Ti8C5 (No. 166) by PET-OMAD-S (machine-learned potential) → cell volume per atom 12 Å3/atom
CoCrMn2 (No. 25) by PET-OMat-S (machine-learned potential) → cell volume per atom 11 Å3/atom